O interstitial at SiO2/4H-SiC interfaces on the two polar faces, 2.2 Å into the 4H-SiC from interface 2, the C face, (000-1), of 4H-SiC against SiO2, bonded to 3 Si at charge +2, bonded to 1 C + 2 Si at charge -2 by r2SCAN (remark: one site in one model; includes a wider rearrangement of the stack; involves a charge that breaks a bond of the interface's own; the defect moves or rebonds away from this site; its depth differs with its charge; the same calculation in HSE06 missed its lab check) → defect level (+2/+1) above EV of 4H-SiC 0.44 eV, defect level (+1/0) above EV of 4H-SiC 1.37 eV